BaCaAg2As2 [P-3m1, No. 164], (11-20)-plane biaxial strain: +2%
functional: r2SCAN
unit-cell parameter a: 4.605 Å
cell length c: 8.489 Å
density: 5.876 g/cm3
mean nearest-neighbour distance: 2.864 Å
minimum first-shell distance around Ag: 2.634 Å
longest center-to-vertex distance in the Ag coordination polyhedron: 2.660 Å

MgScAu2 [P63/mmc]
functional: r2SCAN
unit-cell parameter a: 4.546 Å
cell length c: 8.592 Å
density: 10.00 g/cm3
mean nearest-neighbour distance: 2.769 Å

Nb3Ru [P4/mmm, No. 123]
functional: r2SCAN
unit-cell parameter a: 3.223 Å
cell length c: 6.494 Å
density: 9.348 g/cm3
mean nearest-neighbour distance: 2.788 Å
avg. distance from Nb to its 8 NNs: 2.805 Å

Pb2SSeTe2 [C2]
functional: PBEsol
remark: doubtful
unit-cell parameter a: 12.81 Å

Ga4Al2N4SbP [Cm, No. 8], (100)-plane biaxial strain: -1.5%
functional: r2SCAN
unit-cell parameter a: 6.022 Å
lattice parameter b: 10.22 Å
cell length c: 5.898 Å
density: 5.241 g/cm3
mean nearest-neighbour distance: 2.003 Å
minimum first-shell distance around N: 1.884 Å

Ag2ZnSiS4 [Pmn21]
functional: r2SCAN
unit-cell parameter a: 7.322 Å
lattice parameter b: 7.044 Å
cell length c: 6.443 Å
density: 4.371 g/cm3
mean nearest-neighbour distance: 2.254 Å
minimum first-shell distance around S: 2.122 Å
lab value: Ag2ZnSiS4 (monoclinic, Pc): density = 4.366 g/cm³ (calculated from X-ray cell)

LaRu2GeP [I4mm, No. 107], (001)-plane biaxial strain: -1%
functional: r2SCAN
unit-cell parameter a: 4.136 Å
cell length c: 10.39 Å
density: 8.306 g/cm3
mean nearest-neighbour distance: 2.522 Å
minimum first-shell distance around Ge: 2.442 Å
longest center-to-vertex distance in the Ge coordination polyhedron: 2.863 Å

Zr2IrPtCu2Al2 [P-4m2, No. 115]
functional: r2SCAN
unit-cell parameter a: 4.470 Å
cell length c: 6.293 Å
density: 9.915 g/cm3
mean nearest-neighbour distance: 2.725 Å